Simulation summary

Crystal, Method, Remark, Result
single Co adatom on N-covered Cu(100) (θ_N = 0.25 ML), transition-state theory on r2SCAN+rVV10, "not checked against measurements; the adatom is metastable, as it's lower once it enters or rearranges the surface; the added element's arrangement is assumed; the prefactor is assumed, and may be tenfold off", jump rate per path along the easiest diffusion direction at 25 °C 2.5e+08 s⁻¹; jump rate per path along the easiest diffusion direction at 100 °C 2.4e+09 s⁻¹; jump rate per path along the easiest diffusion direction at 250 °C 3.4e+10 s⁻¹; jump rate per path along the easiest diffusion direction at 400 °C 1.6e+11 s⁻¹
lone Si ad-atom on Mg(0001), transition-state theory on PBEsol with r2SCAN+rVV10's prefactor, the same calculation in r2SCAN+rVV10 missed its lab check on barriers, jump rate per path along the easiest diffusion direction at 25 °C 1.3e+10 s⁻¹; jump rate per path along the easiest diffusion direction at 100 °C 4.4e+10 s⁻¹; jump rate per path along the easiest diffusion direction at 250 °C 1.7e+11 s⁻¹
lone Pd ad-atom on Mo(100), transition-state theory on r2SCAN+rVV10 with PBEsol's prefactor, this method missed its lab check on barriers; the slab's magnetism may be an artefact, jump rate per path along the easiest diffusion direction at 25 °C 3.3 s⁻¹; jump rate per path along the easiest diffusion direction at 100 °C 800 s⁻¹; jump rate per path along the easiest diffusion direction at 250 °C 430000 s⁻¹; jump rate per path along the easiest diffusion direction at 400 °C 1.4e+07 s⁻¹
lone Zn ad-atom on Rh(110), transition-state theory on RPBE with PBEsol's prefactor, the same calculation in r2SCAN+rVV10 missed its lab check on barriers, jump rate per path along the easiest diffusion direction at 25 °C 3.1e+07 s⁻¹; jump rate per path along the easiest diffusion direction at 100 °C 2.9e+08 s⁻¹; jump rate per path along the easiest diffusion direction at 250 °C 3.8e+09 s⁻¹; jump rate per path along the easiest diffusion direction at 400 °C 1.6e+10 s⁻¹
"atomic Cr on a single ZrS2 sheet (1T polytype, isolated adatom)", transition-state theory on r2SCAN+rVV10, this method missed its lab check on barriers; may depend on the cell and k-mesh, jump rate per path along the easiest diffusion direction at 25 °C 99 s⁻¹; jump rate per path along the easiest diffusion direction at 100 °C 14000 s⁻¹; jump rate per path along the easiest diffusion direction at 250 °C 4e+06 s⁻¹; jump rate per path along the easiest diffusion direction at 400 °C 9.1e+07 s⁻¹
a single Ni adatom on Ti(0001) under 1.5% of biaxial tension, transition-state theory on r2SCAN+rVV10, "not checked against measurements; the adatom is metastable, as it's lower once it enters or rearranges the surface; the saddle is unconfirmed; the prefactor is assumed, and may be tenfold off; only a scale, as the barrier is under 3 kT", jump rate per path along the easiest diffusion direction at 250 °C 7.4e+11 s⁻¹; jump rate per path along the easiest diffusion direction at 400 °C 1.7e+12 s⁻¹
single platinum adatom on tungsten (110) subjected to 1.5% in-plane biaxial compression, transition-state theory on r2SCAN+rVV10, not checked against measurements, jump rate per path along the easiest diffusion direction at 25 °C 3.1 s⁻¹; jump rate per path along the easiest diffusion direction at 100 °C 610 s⁻¹; jump rate per path along the easiest diffusion direction at 250 °C 260000 s⁻¹; jump rate per path along the easiest diffusion direction at 400 °C 7.2e+06 s⁻¹
lone B ad-atom on Hf(0001), transition-state theory on r2SCAN+rVV10 with PBEsol's prefactor, this method missed its lab check on barriers; the slab's magnetism may be an artefact, jump rate per path along the easiest diffusion direction at 25 °C 1100 s⁻¹; jump rate per path along the easiest diffusion direction at 100 °C 110000 s⁻¹; jump rate per path along the easiest diffusion direction at 250 °C 2.2e+07 s⁻¹; jump rate per path along the easiest diffusion direction at 400 °C 4.2e+08 s⁻¹
"a single Ni adatom on diamond(111), with one H on each top C atom", transition-state theory on PBEsol, "the same calculation in r2SCAN+rVV10 missed its lab check on barriers; it has partly or wholly broken a bond of the surface; the prefactor is assumed, and may be tenfold off", jump rate per path along the easiest diffusion direction at 25 °C 2.8 s⁻¹; jump rate per path along the easiest diffusion direction at 100 °C 1100 s⁻¹; jump rate per path along the easiest diffusion direction at 250 °C 1e+06 s⁻¹; jump rate per path along the easiest diffusion direction at 400 °C 4.8e+07 s⁻¹
"single B adatom on bare CoSi2(111), ending in a Si-Co-Si trilayer", transition-state theory on RPBE with r2SCAN+rVV10's prefactor, "the same calculation in r2SCAN+rVV10 missed its lab check on barriers; it lies within the top layers, so is no ordinary adatom", jump rate per path along the easiest diffusion direction at 25 °C 3.5e-09 s⁻¹; jump rate per path along the easiest diffusion direction at 100 °C 6.6e-05 s⁻¹; jump rate per path along the easiest diffusion direction at 250 °C 4.9 s⁻¹; jump rate per path along the easiest diffusion direction at 400 °C 2500 s⁻¹
"atomic Na on a single PtS2 sheet (1T polytype, isolated adatom)", transition-state theory on r2SCAN+rVV10, this method missed its lab check on barriers; may depend on the cell and k-mesh, jump rate per path along the easiest diffusion direction at 25 °C 4.5e+10 s⁻¹; jump rate per path along the easiest diffusion direction at 100 °C 1e+11 s⁻¹
a single N adatom on Pt(100), transition-state theory on RPBE with r2SCAN+rVV10's prefactor, the same calculation in r2SCAN+rVV10 missed its lab check on barriers, jump rate per path along the easiest diffusion direction at 25 °C 2.6e+08 s⁻¹; jump rate per path along the easiest diffusion direction at 100 °C 2.1e+09 s⁻¹; jump rate per path along the easiest diffusion direction at 250 °C 2.3e+10 s⁻¹; jump rate per path along the easiest diffusion direction at 400 °C 8.8e+10 s⁻¹